{"formula": "CaYAgCu", "sg": "F-43m", "case": "Pb-for-Ag substitution, 1 of 8 replaced", "xc": "DFT (r2SCAN)", "remark": "doubtful", "substitution energy [eV]": -0.9}
{"formula": "HfRhPtIn (100)", "sg": "I-4m2", "case": "thickness t = 8.4 Å", "xc": "r2SCAN+SOC", "density of states within about 0.2 eV of the Fermi level [states/eV per atom]": 0.580}